We ran LAK on Ni3PdZn4As4 (No. 215) and found that its density of states within about 0.4 eV of the Fermi level is 0.364 states/eV per atom.

When Fe2B (No. 12) is calculated with DFT-r2SCAN, the density is 7.287 g/cm³, the mean distance to the nearest neighbour is 2.006 Å, the lattice constant a is 7.910 Å, the lattice constant b is 2.944 Å, the lattice constant c is 5.765 Å and the β of the conventional cell is 123.7 °. Measurements on Fe2B (I4/mcm) find a density of 7.43 g/cm³.